cubic Cu1 Ge1 Sn1 (F-43m, cubic)
functional: AM05
Voigt–Reuss–Hill shear modulus: 11.42 GPa
VRH Young's modulus: 32.85 GPa
C<sub>11</sub>: 127.3 GPa
C<sub>12</sub>: 70.31 GPa
C<sub>44</sub>: 5.51 GPa
ν<sub>VRH</sub>: 0.439

monoclinic As1 Ca1 Mg2 P1 (Cm, monoclinic)
functional: AFQMC
cohesive energy of the solid: 3.403 eV atom⁻¹

orthorhombic Al1 Si1 Sr1 (Cmcm, orthorhombic), in the CaAlSi lattice
functional: HLE17
density of electronic states g(E) within roughly 0.2 eV on either side of the Fermi level: 0.484 states/eV per atom

trigonal Cd3 Mg3 S4 Se2 (P3m1, trigonal)
functional: r2SCAN
theoretical density: 3.822 g cm⁻³
mean nearest-neighbor separation: 2.512 Å
lattice parameter a: 4.159 Å
cell parameter along the c axis: 20.20 Å
average nearest-neighbor distance at the 4-coordinate Mg site: 2.524 Å

tetragonal Cd1 Cu1 Mg1 (P4/nmm, tetragonal)
functional: PBEsol
lowest zone-center optical phonon frequency (negative if imaginary): 65.78 cm-1

tetragonal Ba1 Ca1 Se2 (P4/mmm, tetragonal)
functional: r2SCAN
atomic volume: 32.1 Å^3/atom

Sc2Se2Te (Immm), +1% biaxial strain in the (100) plane
functional: PET-OMat-S (machine-learned potential)
strain energy: 1.687 meV per atom
mean in-plane stress σ<sub>∥</sub> (positive = tensile): 0.967 GPa

trigonal Hf1 S1 Se1 (P3m1, trigonal), +1% (0001) biaxial strain
functional: PET-OMAD-S+D3(BJ) (machine-learned potential)
strain energy: 1.837 meV per atom
mean in-plane stress σ<sub>∥</sub> (positive = tensile): 1.366 GPa